Computed values

## BaSrNCl (No. 160), (11-20) surface plane, 15.7 Å film
HSE12s results
ionization energy: 2.9 eV

## Li2HfCl6, sheet
PBEsol results
ionization energy: 8.0 eV

## Mg2CdZn2Se5 (I-4m2), (100) surface, 6.2 Å film
HSE06 results
ionization energy: 6.2 eV

## LiF₂H (No. 166), (10-10) surface plane, 4.3 Å film
PBEsol+D3(BJ) results
ionization energy: 6.9 eV